Computed values

When gaseous Sc(SH)2⁺ (cation of: bis(sulfanyl)scandium) is calculated with ωB97M-V//ωB97X-D3(BJ), the ground state multiplicity M is 1.